Compound, Space group, System, Theory, Remark, Result
B2 ScIr, Pm-3m, r2SCAN structure, LAK + Boltzmann transport with a constant mean free path, the same calculation in r2SCAN missed its lab check, "normal Hall coefficient at 295 K (low field, negative for n-type conduction) -1.08 ×10⁻¹⁰ m³/C"
"amorphous multicomponent oxide with In, Ga and Zn cations in a mole ratio of 3:1:1", -, "O atom (bonded to 3 In; 3.92 Å from the defect) at an O vacancy (charge +2; the missing O was bonded to 3 In; nearest metals In at 2.6 Å, In at 2.6 Å, In at 2.7 Å, In at 3.1 Å and In at 3.5 Å)", HSE06 on r2SCAN geometries, such values missed their lab check; a learned potential made the glass, ¹⁷O quadrupole coupling constant (C_Q) 6.11 MHz
gaseous Ru(OH)3, -, name: trihydroxoruthenium, binary-encounter-Bethe (BEB) theory on Hartree-Fock orbitals with an ωB97M-V threshold, not checked against measurements; Hartree-Fock's electronic state may differ from DFT's, maximum total ionisation cross section by electron impact 9.86 Å²; electron ionization (EI) cross-section peak energy 94 eV
"La-doped, O-deficient tetragonal Hf₀.₅Zr₀.₅O₂ (P42/nmc) with La on 6.25% of cation sites and compensating vacancies on 1.56% of O sites", -, "on a (111) polar-phase template at -2% epitaxial strain, in its own energetically favored orientation, one Hf₁₅Zr₁₅La₂O₆₃ quasirandom configuration", LDA, "not checked against measurements; the tetragonal cell is distorted, and is tetragonal only on average", calculated electronic band gap (counting any defect levels) 4.04 eV
InCl₃ adsorbate on a clean bixbyite In₂O₃(111) slab, -, 0.56 intact molecules per nm², HSE06-D3//r2SCAN+rVV10, "not checked against measurements; counts from the monomer, though the vapour can be largely dimers", adsorption energy E_ads (negative = exothermic) -2.88 eV
B-doped wurtzite AlN with B on 8.33% of cation sites, -, "uniform switching path through layered-hexagonal, (0001) film, ε_biax = +2%, one quasirandom Al₄₄B₄N₄₈ cell", r2SCAN+rVV10, not checked against measurements, "polarization reversal barrier 286.0 meV per formula unit; energy offset of the reversed-polarization state from the starting state, without dopant migration 0.0 meV per formula unit"
dissociation of adsorbed cyclo[CCCCHCH(O)CH] into cyclo[CCCCCH(O)CH]* and H* on Mo(110), -, -, harmonic transition-state theory on rev-vdW-DF2, this method missed its lab check on barriers, log10 of the rate constant of the forward reaction in s⁻¹ at 200 °C 6.4; log10 of the rate constant of the forward reaction in s⁻¹ at 300 °C 7.5; log10 of the rate constant of the forward reaction in s⁻¹ at 400 °C 8.4; log10 of the reverse reaction rate per site in s⁻¹ at unit coverages and 300 °C 5.0
"bare tetragonal W2N(001), of the β-Mo2N type", -, "reaction H2 → H* + H* (with one H going to the surface's N), 1.46 nm² cell", rev-vdW-DF2//r2SCAN+rVV10, not checked against measurements; its electronic state is in doubt; the slab has a lower form, reaction energy to the adsorbed products relative to the separated reactants (annealed surface) -0.23 eV